Calculated properties

compound & symmetry & functional & result \\
\hline
Bi₁₅Mg₃₂TaO₇₂ & P3 & r²SCAN & density 6.35 g/cm³; signed distance to the hull of all other phases (positive above) 1 meV per atom; crystal binding energy relative to isolated atoms 4.61 eV/atom \\
KCdZn₂(BO₃)₂F & P3̄1c & r²SCAN & density 4.21 g/cm³; signed distance to the hull of all other phases (positive above) -15 meV per atom; crystal binding energy relative to isolated atoms 4.90 eV/atom \\
ordered Mg₁.₅Hg₀.₅Rh & C2/m & r²SCAN & density 8.23 g/cm³; signed distance to the hull of all other phases (positive above) 27 meV per atom; crystal binding energy relative to isolated atoms 3.16 eV/atom; density of states at the Fermi level 0.24 per eV per atom \\
Zr₁₅InSi₁₆ & Cm & r²SCAN & density 5.65 g/cm³; signed distance to the hull of all other phases (positive above) 67 meV per atom; crystal binding energy relative to isolated atoms 5.93 eV/atom; density of states at the Fermi level 0.30 per eV per atom \\
LuPtAs & P6₃/mmc & r²SCAN & density 12.74 g/cm³; signed distance to the hull of all other phases (positive above) 45 meV per atom; crystal binding energy relative to isolated atoms 5.54 eV/atom; density of states at the Fermi level 0.20 per eV per atom \\
Mg₂AgGa₃ & Cmcm & r²SCAN & density 5.57 g/cm³; signed distance to the hull of all other phases (positive above) 70 meV per atom; crystal binding energy relative to isolated atoms 2.55 eV/atom; density of states at the Fermi level 0.29 per eV per atom \\
U₂Mo & Fmmm & r²SCAN & density 16.81 g/cm³; signed distance to the hull of all other phases (positive above) 88 meV per atom; crystal binding energy relative to isolated atoms 5.43 eV/atom; density of states at the Fermi level 1.53 per eV per atom \\
(H₃O)₄AgHfF₁₂ & P1̄ & r²SCAN+rVV10 & density 3.36 g/cm³; signed distance to the hull of all other phases (positive above) 111 meV per atom; crystal binding energy relative to isolated atoms 3.74 eV/atom \\